DFT results

At the r²SCAN+rVV10 level, Ba₄Bi₂N (#139) shows a quadrupole coupling size (N) of 0.255 MHz and a highest NQR line (N) of 0.191 MHz.
At the r²SCAN+rVV10 level, TlCd₂InBr₆ (#15) shows a quadrupole coupling size (In) of 37.8 MHz and a highest NQR line (In) of 6.30 MHz.
According to r2SCAN, HfZrP₂S₂ (#44) has a quadrupole coupling size (Zr) of 8.43 MHz, a highest NQR line (Zr) of 2.49 MHz, a field gradient Vzz (P) of 8.03 ×10²¹ V/m² and a field gradient's asymmetry (P) of 0.45.
At the r2SCAN level, RbK(OH)Cl (#11) shows a quadrupole coupling size (K) of 2.82 MHz, a highest NQR line (K) of 1.55 MHz, a field gradient Vzz (O) of 14.5 ×10²¹ V/m², a field gradient's asymmetry (O) of 0.05, a quadrupole coupling size (O) of 8.95 MHz and a highest NQR line (O) of 2.68 MHz.
At the r2SCAN level, MoNi (#11) shows a quadrupole coupling size (Ni) of 2.42 MHz and a highest NQR line (Ni) of 1.38 MHz.
At the r2SCAN level, La₂Co₂Al (#15) shows a quadrupole coupling size (Co) of 7.99 MHz, a highest NQR line (Co) of 1.61 MHz, a field gradient Vzz (Al) of -1.72 ×10²¹ V/m², a field gradient's asymmetry (Al) of 0.22, a quadrupole coupling size (Al) of 6.08 MHz and a highest NQR line (Al) of 1.81 MHz.
At the r2SCAN level, MgMnHfSe4 (Imma) shows a quadrupole coupling size (Mn) of 24.6 MHz, a highest NQR line (Mn) of 7.38 MHz, a field gradient Vzz (Hf) of -8.73 ×10²¹ V/m², a field gradient's asymmetry (Hf) of 0.39, a quadrupole coupling size (Hf) of 711 MHz and a highest NQR line (Hf) of 150 MHz.
According to r²SCAN+rVV10, Ca₂ZrSe₄ (#55) has a quadrupole coupling size (Zr) of 23.6 MHz and a highest NQR line (Zr) of 7.07 MHz.